DFT results

crystal, method, remark, result
Co2MnSi(110) with a HfH2(112) overlayer, r²SCAN+rVV10, -, work of separation 2.79 J/m²; shortest distance across 1.98 Å; contact potential -1.47 eV
LuIr2(111) with a Pd(111) overlayer, r²SCAN+rVV10, -, work of separation 4.59 J/m²; shortest distance across 2.50 Å; contact potential 1.38 eV
PbSe(111) with a NaErS2(0001) overlayer, r²SCAN+rVV10, -, work of separation 0.86 J/m²; shortest distance across 2.77 Å; interface dipole -2.18 eV
BiFeO3(11-20) with a CoPt(001) overlayer, r²SCAN+rVV10, this method failed a lab check: work of separation, work of separation 2.50 J/m²
PdCu3(100) with a ZrC(100) overlayer, r²SCAN+rVV10, -, work of separation 2.48 J/m²; shortest distance across 2.01 Å; contact potential -1.07 eV
Hf2N2S(0001) with a VB2(10-12) overlayer, r²SCAN+rVV10, this method failed a lab check: work of separation, work of separation 2.48 J/m²
Cmcm Nb2B3(010) on Fm-3m Pd(110), r²SCAN+rVV10, -, work of separation 4.82 J/m²; shortest distance across 2.22 Å; contact potential -0.89 eV
Fm-3m TbAs(100) on Ia-3 Dy2O3(110), r²SCAN+rVV10, this method failed a lab check: work of separation, work of separation 1.11 J/m²
Im-3m Nb(110) on I41/a ZrGeO4(001), r²SCAN+rVV10, this method failed a lab check: work of separation, work of separation 2.92 J/m²
Pnma MoO3(100) on I4/m Ga2Te5(101), r²SCAN+rVV10, -, work of separation 0.20 J/m²; shortest distance across 2.12 Å; interface dipole 0.99 eV
BaSiF6(11-20) with a RbLuS2(0001) overlayer, r²SCAN+rVV10, -, work of separation 0.21 J/m²; shortest distance across 2.83 Å; interface dipole -0.32 eV
tetragonal BaTiO3(110) with a Li2CN2(101) overlayer, r²SCAN+rVV10, -, work of separation 0.69 J/m²; shortest distance across 1.81 Å; interface dipole -0.97 eV